Simulation summary

According to HISS, Ti on In's site near the interface of amorphous Al2O3 on bixbyite In2O3(001) (3.7 Å into the bixbyite In2O3 from interface 1) (remark: one site in one model; shallow levels aren't counted) has a stable charge state across the band gap of bixbyite In2O3 of 1 e.